{"compound": "triclinic LiCu₅Be(BF₄)F₁₂", "space_group": "P1̄, no. 2", "method": "r²SCAN+rVV10", "shear modulus [GPa]": 27, "Young's modulus [GPa]": 72}
{"compound": "monoclinic CsSiPTe", "space_group": "C2, no. 5", "method": "r²SCAN+rVV10", "shear modulus [GPa]": 8.2, "Young's modulus [GPa]": 21}
{"compound": "tetragonal CaAu₂O₄", "space_group": "I4₁/a, no. 88", "method": "r²SCAN", "shear modulus [GPa]": 53, "Young's modulus [GPa]": 138}
{"compound": "monoclinic Ta₄Ni₃CuSi₄", "space_group": "Pm, no. 6", "method": "r²SCAN", "shear modulus [GPa]": 110, "Young's modulus [GPa]": 284}
{"compound": "hexagonal Rb₃Ta₃O₆(BO₃)₂", "space_group": "P6̄2m, no. 189", "method": "r²SCAN", "shear modulus [GPa]": 83, "Young's modulus [GPa]": 214}
{"compound": "monoclinic ordered Mg₀.₅Zn₀.₅F₂", "space_group": "P2₁/c, no. 14", "method": "r²SCAN", "shear modulus [GPa]": 45, "Young's modulus [GPa]": 120}
{"compound": "rhombohedral AuInS₂", "space_group": "R3̄m, no. 166", "method": "r²SCAN+rVV10", "shear modulus [GPa]": 14.4, "Young's modulus [GPa]": 40.5}
{"compound": "cubic praseodymium aluminate", "space_group": "Pm3̄m, no. 221", "method": "r²SCAN", "shear modulus [GPa]": 154, "Young's modulus [GPa]": 374}
{"compound": "Si2ON2", "space_group": "Cmc21", "method": "r²SCAN+rVV10", "shear modulus [GPa]": 101, "Young's modulus [GPa]": 239, "measured": "shear modulus 100 GPa (ceramic, extrapolated to zero porosity, MgO additive, ultrasonic phase comparison), Young's modulus 222 GPa (ceramic, hot pressed with 5 wt% MgO, 99% dense)"}
{"compound": "CsCl-type thorium monotelluride", "method": "r²SCAN", "shear modulus [GPa]": 54.4, "Young's modulus [GPa]": 135}
{"compound": "triclinic ordered GaSn₀.₅Si₀.₅S₃", "space_group": "P1, no. 1", "method": "r²SCAN+rVV10", "shear modulus [GPa]": 16.8, "Young's modulus [GPa]": 41.8}
{"compound": "chalcopyrite zinc silicon arsenide", "method": "r²SCAN", "shear modulus [GPa]": 49, "Young's modulus [GPa]": 121}